gaseous AlMe2(nBu), name: butyldimethylaluminium by ωB97M-V//ωB97X-D3(BJ) (remark: not checked against measurements; the ion is at best metastable) => adiabatic electron affinity E$_{ea}$ -0.15 eV, anion VDE 0.59 eV
gas-phase reaction ZnMe2(CO) → ZnMe2 + CO by PBE0-D3(BJ) (remark: a ligand is only loosely held) => r(Zn-C), leaving ligand, reactant geometry 3.172 angstrom, sum of Wiberg-Mayer bond orders to the leaving ligand 0.00, net Bader charge on the leaving group in the reactant 0.01 e, non-ZPE-corrected dissociation energy to fragments in their unrelaxed geometries 7 kJ/mol
3-atom Ni cluster on bare Ta-terminated θ-TaN(0001), lowest-lying isomer found, unreacted with the support by GGA-PBEsol (remark: the same calculation in r2SCAN+rVV10 missed its lab check) => binding energy per atom relative to isolated adatoms (positive = bound) 0.06 eV, E$_{detach}$ (one atom to an isolated adatom) 0.16 eV, E$_{form}$ per atom (vs. bulk metal) -0.26 eV, E$_{b}$ = (E$_{slab}$ + n E$_{atom}$ − E$_{cluster}$/slab)/n 5.72 eV
amorphous In-Zn-O with In:Zn = 1:3, O atom (bonded to 1 In and 3 Zn; 2.71 Å from the defect) at an O vacancy (charge +2; the missing O was bonded to 3 In and 1 Zn; nearest metals In at 2.0 Å, In at 2.2 Å, In at 2.6 Å, Zn at 2.8 Å and Zn at 2.9 Å) by r²SCAN (remark: such values missed their lab check; a learned potential made the glass; includes a lasting rearrangement of the glass) => electric quadrupole coupling constant C_Q of the O-17 nucleus -2.72 MHz, quadrupolar asymmetry parameter η$_{Q}$ 0.66
gas-phase dissociative electron attachment e⁻ + BCl(NMe3) → B(NMe3) + Cl⁻ by CCSD(T)//ωB97X-D3(BJ) (remark: not checked against measurements) => thermochemical threshold E$_{th}$(0 K) 1.31 eV
Mg/Si co-substituted wurtzite AlN with cation-site fractions of 4.17% Mg and 4.17% Si, unstressed, disorder represented by a single Al$_{44}$Mg$_{2}$Si$_{2}$N$_{48}$ quasirandom cell by r2SCAN+rVV10 => mean Z*$_{⊥}$(N), perpendicular to c -2.53 e, average Born effective charge of N along the c axis -2.68 e
gas-phase dissociation PdMe2 → PdMe + CH3 by PBE0-D3(BJ)//ωB97X-D3(BJ) (remark: not checked against measurements) => dissociation energy at 0 K 2.09 eV
4H-carborundum (P6$_{3}$mc), Vac$_{\mathrm{C}}$–Vac$_{\mathrm{C}}$ center, 4H phase, S = 1/2 center at the C h site and C k site, net charge +1 e, local symmetry close to Cs by DD-PBE0 on HSE06 geometries => summed spin population Σρ(C) 0.34 electrons, summed spin population Σρ(Si) 0.66 electrons
LaPd (Cmcm), r2SCAN structure, axes a < c < b by LAK => mean Fermi velocity v$_{F}$ 5.76 ×10⁵ m/s
CF$_{2}$ on the clean Ti-terminated TiN(111) surface, coverage 1.08 per nm², reacted: split into CF (on Ti) and F (on Ti), 1 C-F bond opened by rev-vdW-DF2 (remark: the same calculation in r2SCAN+rVV10 missed its lab check; other products may be lower) => ΔE$_{ads}$, reactive, from the gas phase (exothermic < 0) -6.35 eV
clean Re(0001), etch step XeF2(g) → F (on 1 Re) + XeF (on 3 Re) (XeF2 breaking its Xe-F bond), 1.05 nm² supercell by r2SCAN+rVV10 => ΔE$_{ZPE}$ for the reaction, from isolated reactants to product -0.01 eV
Mo(110) with adsorbed WF$_{6}$ and no other surface species or termination layer, not dissociated, surface concentration 0.89E14 cm-2 by r2SCAN+rVV10 (remark: partly dissociated, with a bond stretched by over 18%; at best metastable, as a reacted form is lower in r2SCAN+rVV10) => closest bonding distance of adsorbate W to surface Mo 2.49 angstrom, closest bonding distance of adsorbate F to surface Mo 2.18 angstrom, maximum adsorption-induced W–F bond length change 0.407 angstrom
atomic Cl adsorbed on AlN(10-10), with one OH on each top Al and one H on each top N, coverage 1.08 per nm² by HSE06-D3//r2SCAN+rVV10 (remark: not checked against measurements; the surface is metastable, as it has a lower form) => E$_{ads}$ (negative for stable adsorption) -0.72 eV, ΔE$_{ads}$ relative to ½ Cl$_{2}$(g) 0.59 eV
amorphous In-Ga-Zn oxide (In:Ga:Zn = 2:2:1), Ga atom (bonded to 4 O; 3.23 Å from the defect) at interstitial H (charge +1; as a hydroxyl; nearest metals Ga at 2.3 Å, Zn at 2.6 Å, Ga at 2.9 Å, In at 3.1 Å and Ga at 3.2 Å) by LAK on r2SCAN geometries (remark: such values missed their lab check; a learned potential made the glass; includes a lasting rearrangement of the glass) => ⁷¹Ga quadrupole coupling C_Q (eQV_zz/h) 22.6 MHz
a free-standing (0001) film of 8 cation layers cut from α (corundum, R-3c) Al2O3, indexed on a 4.8 × 4.8 × 13.0 Å cell, with 1 × (3 O replaced by 2 N) on each face per 20 Å² cell by r2SCAN+rVV10 (remark: not checked against measurements; it may have no barrier to the lower form; only metastable) => effective coordination number CN_eff for cation plane 1, starting from the termination with the higher vacuum level 4.3, effective coordination number CN_eff for cation plane 2, starting from the termination with the higher vacuum level 5.3, effective coordination number CN_eff for cation plane 3, starting from the termination with the higher vacuum level 5.7, effective coordination number CN_eff for cation plane 4, starting from the termination with the higher vacuum level 5.8, effective coordination number CN_eff for cation plane 5, starting from the termination with the higher vacuum level 5.8, effective coordination number CN_eff for cation plane 6, starting from the termination with the higher vacuum level 5.4
the aqueous equilibrium [SnF5(OH)]²⁻ + HF ⇌ [SnF6]²⁻ + H2O by PBE0-D3(BJ)/SMD//B3LYP-D4 with 12 explicit outer waters (remark: not checked against measurements, and ωB97M-V/SMD's mean absolute error on binding constants is 1.8 log units) => log K$_{eq}$ at 25 °C 1.9
vacancy-compensated Sc-doped Pca2₁ HfO$_{2}$, Sc on 6.25% of cation sites and vacancies on 1.56% of O sites, (111) layer strained biaxially by -1%, random alloy modelled by a single Hf$_{30}$Sc$_{2}$O$_{63}$ SQS, no domain walls, long axis as 1 and polarization direction as 3, fluorite taken as the nonpolar reference by r2SCAN+rVV10 (remark: not checked against measurements) => elastic stiffness C$_{44}$ 94 GPa, elastic stiffness C$_{55}$ 97 GPa, elastic stiffness C$_{66}$ 135 GPa
α-cristobalite SiO$_{2}$(101) surface with 4.9 single silanols/nm², etch step (*O)3Si(SH) + H2O(g) → (*O)2Si(OH)(SH) + *OH (H2O breaking the Si-O back bond), cell area 1.63 nm² by r2SCAN+rVV10 => zero-point energy correction to the barrier relative to the adsorbed reactant -0.05 eV, vibrational zero-point correction to the saddle-point energy relative to the infinitely separated reactants 0.04 eV, change in zero-point energy upon adsorption, before reaction 0.09 eV, ΔZPE_rxn (separated reactants → product) 0.10 eV
bixbyite diindium trioxide (Ia-3), P$_{\mathrm{O}}$ center, +5 charge state, P relaxes to an interstitial-like position next to the vacated site, phonon scattering by free carriers not included by HSE06 (partly with r2SCAN force constants) + T-matrix and Boltzmann transport (remark: the same calculation in r2SCAN missed its lab check on dopants that give free carriers; the defect's scattering is probably a little low; may not be converged in the phonon mesh; rough, as it's largely extrapolated to long waves; rough, as an atom is too loosely held to be harmonic) => κ$_{L}$ at 300 K with 1 × 10²¹ defects/cm³ 2.42 W m⁻¹ K⁻¹
isolated neutral I–Os atom pair, lowest electronic state identified by scalar-relativistic r2SCAN => HOMO level at 0.4 Å separation -2.80 eV, HOMO level at 0.45 Å separation -5.65 eV, HOMO level at 0.5 Å separation -6.31 eV, HOMO level at 0.6 Å separation -1.90 eV, HOMO level at 0.7 Å separation -3.13 eV, HOMO level at 0.8 Å separation -3.81 eV
In-Ga-Zn oxide (amorphous, 4:2:3 metal atomic ratio), Zn atom (bonded to 4 O; 3.17 Å from the defect) at interstitial H (charge +1; as a hydroxyl; nearest metals Zn at 2.4 Å, In at 2.5 Å, Zn at 2.6 Å, In at 2.7 Å and Ga at 3.0 Å) by HSE06 on r2SCAN geometries (remark: such values missed their lab check; a learned potential made the glass) => ⁶⁷Zn NQCC (C_Q) -14.4 MHz
gaseous GeClI2⁺, singlet, cation of: chlorodiiodogermyl radical by ωB97X-D3(BJ) => zero-point energy 0.088 eV
gas-phase dissociative ionization e⁻ + MoMeF2 → MoF2⁺ + CH3 + 2 e⁻ by ωB97M-V//ωB97X-D3(BJ) (remark: not checked against measurements) => thermochemical threshold E$_{th}$(0 K) 11.31 eV
formation of Rh(CO)$_{4}$ and H$_{2}$O from RhH(CO)$_{4}$ and OH via gas-phase abstraction by CCSD(T)//ωB97X-D3(BJ) (remark: the same calculation in ωB97M-V missed its lab check on transition metals' reaction enthalpies) => molar reaction enthalpy Δ$_{r}$H at T = 298 K -201.9 kJ/mol